DFT results

1. Pt3Se4 (space group R-3m, no. 166): GFN1-xTB (tight binding) density of states within about 0.4 eV of the Fermi energy 0.390 states/eV per atom